Calculated properties

Crystal & Space group & Theory & Result \\
\hline
MnO$_6$ScW & P4$_2$nm, No. 102 & r2SCAN+U & site-averaged Mn spin moment (incl. induced contributions) 4 μB \\
Co1 Mo1 O6 Sr2 & C2/m, no. 12 & r2SCAN+U & site-averaged Co spin moment (incl. induced contributions) 3 μB \\
Ga$_2$MnS$_3$Se & P1, No. 1 & DFT-r2SCAN & site-averaged Mn spin moment (incl. induced contributions) 5 μB \\
F6 Fe1 Ga1 K1 & C2/c, no. 15 & r2SCAN+U & site-averaged Fe spin moment (incl. induced contributions) 4 μB \\
AgMnPaS4 & Imma & DFT-r2SCAN & site-averaged Mn spin moment (incl. induced contributions) 5 μB \\
FeLiO$_4$Si & Pc, No. 7 & r2SCAN+U & site-averaged Fe spin moment (incl. induced contributions) 5 μB \\
AgNi2RuO6 & R3 & DFT-r2SCAN & site-averaged Ag spin moment (incl. induced contributions) 0.76 μB; site-averaged Ru spin moment (incl. induced contributions) 1.83 μB \\
AsCoNb & Pnma, No. 62 & DFT-r2SCAN & site-averaged Co spin moment (incl. induced contributions) 0.81 μB \\
LaPt$_2$ & P6/mmm, No. 191 & DFT-r2SCAN & site-averaged Pt spin moment (incl. induced contributions) 0.15 μB \\
MgPt$_6$V & P4/mmm, No. 123 & DFT-r2SCAN & site-averaged V spin moment (incl. induced contributions) 0.77 μB \\
AgCl$_4$MnTl & P2$_1$/m, No. 11 & r2SCAN+U+rVV10 & site-averaged Mn spin moment (incl. induced contributions) 5 μB \\
C$_9$H$_4$FeN$_2$O$_4$ & P2$_1$/c, No. 14 & r2SCAN+rVV10 & site-averaged Fe spin moment (incl. induced contributions) 4 μB \\